Crystal, System, Functional, Isotropic ¹³C hyperfine coupling a [MHz], Axial ¹³C hyperfine coupling b (A∥ = a + 2b) [MHz], Net spin on the atom (in its Voronoi cell) [electrons], Net s spin on the atom (in its PAW sphere) [electrons], Net p spin on the atom (in its PAW sphere) [electrons]
diamond (carbon), "substitutional Be impurity complexed with a substitutional As impurity, charge 0, spin 1/2, about C3v symmetry, nucleus: C with 4 C at 1.53 to 1.54 Å, 6.2 Å from the atom with the most spin, mean of 3 alike", HSE, 4.76, 0.91, 0.006, 0.001, 0.004